compound, system, functional, remark, result
initially clean Al(100) after adsorption of 0.8 F atoms per nm², "periodic surface cell, 1.27 nm² in area", r2SCAN+rVV10, from a provisional projection, mean F-Al ICOHP for added fluorine bonded to 2 Al -4.26 eV; mean F-Al bond order (ICOBI) for added F bonded to 2 Al 0.34
"AlN(10-10), with one OH on each top Al and one H on each top N, after adsorbing 2.2 HF per nm²", "periodic surface cell, 0.93 nm² in area", r2SCAN+rVV10, "a rebuilt layer, which a real surface needn't reach; from a provisional projection; the starting surface has a lower form", mean F-Al ICOHP for added fluorine bonded to 1 Al -6.64 eV; mean F-Al bond order (ICOBI) for added F bonded to 1 Al 0.51
α-Al2O3(0001) following HF adsorption on the bare surface to θ = 7.3 nm⁻², "periodic surface cell, 1.37 nm² in area", r2SCAN+rVV10, "a rebuilt layer, which a real surface needn't reach; from a provisional projection", mean F-Al ICOHP for added fluorine bonded to 1 Al -7.21 eV; mean F-Al bond order (ICOBI) for added F bonded to 1 Al 0.57